First-principles data

crystal  case  functional  remark  transition level above valence band of orthorhombic HfO2 (+2/+1) [eV]
an O vacancy near the interface of orthorhombic HfO2(100) on amorphous Al2O3  3.9 Å into the amorphous Al2O3 from interface 2, at a site bonded to 3 Al  HISS  one site in one model; a metastable level in HSE06; a nearby site is lower; a lower state of another sort isn't counted; includes a wider rearrangement of the stack; not converged with the cell's size; a lower structure may be missing; the same calculation in HSE06 missed its lab check  5.41